DFT results

crystal & space group & theory & calculated band gap [eV] \\
\hline
tetragonal Zn$_2$AlPN$_4$ & I$\bar{4}$ & TASK & 4.15 \\